DFT results

Q: What does GW (G0W0 from r2SCAN) give for a neutral vacant S site (next to 1 Pt and 2 Sn) in monoclinic SnPt$_{3}$S$_{3}$Se$_{5}$ in Pm, No. 6 (24-atom cell)?
A: The calculated largest energy gap near the Fermi level is 1.056 eV and the calculated HOMO-LUMO energy gap ΔE$_{HL}$ is 1.056 eV.

Q: What does DFT (LDA) give for orthorhombic Fe$_{3}$Ir$_{13}$ in Amm2, No. 38?
A: The average DOS within approximately ±0.4 eV of the Fermi level is 1.090 states/eV per atom, the spin polarisation of the electronic states near the Fermi level is 1.35 % and the maximum spin magnetic moment on a single atom is 2.306 Bohr magnetons.

Task: estimate the DFT (LDA) result for S replacing N in orthorhombic Na$_{5}$MoNO$_{4}$ in Cmcm, No. 63 (1 in 4) (remark: doubtful: it includes the strain energy of another functional's geometry).
Answer: substitution energy E$_{sub}$ 0.28 eV

Q: What does DFT (LDA) give for a (10$\bar{1}$1) slab of rhombohedral CaHfO$_{3}$ in R$\bar{3}$, No. 148 (9.1 Å film) (remark: doubtful: it includes the strain energy of another functional's geometry)?
A: The γ$_{surf}$ is 1.50 J/m^2.